Computed values

BaSi2 (space group P6/mmm), (11-20) surface, 16.4 Å film | PBE+D3(BJ) | work function: 3.12 eV
TaB, film, in (110) orientation,, ≈11 Å thick, Ta → Hf substitution at the outermost Ta sites | DFT-LDA | work function: 3.98 eV
WRu3 (space group P63/mmc), (0001) surface, 8.6 Å film | DFT (PBEsol) | work function: 4.84 eV
face-centered cubic Rh, (001) facet, 15.2 Å slab | DFT (PBEsol) | work function: 5.21 eV [measured: Rh (Fm-3m): work function 4.68 eV (thermionic emission)]